Q: What does r2SCAN give for Be_Hf in monoclinic HfO2 (space group P2_1/c) (charge -2, C1 symmetry, atom: the defect's Be, with 3 O and 1 Hf as neighbours)?
A: The on-site force constant along the stiffest axis (all other atoms fixed) is 26.0 eV/Å², the self-force constant along the middle principal axis with the rest of the lattice frozen is 16.3 eV/Å² and the on-site IFC (softest axis, other atoms fixed) is 7.97 eV/Å².

Task: estimate the RPBE//rev-vdW-DF2 result for acac ligand loss from adsorbed Ru(acac)(CO)2 to give Ru(CO)2* and acac* on Ru(10-11) (acac: acetylacetonate) (remark: this method puts whole depositions too far uphill).
Answer: ΔEr (each adsorbed species calculated separately) 0.01 eV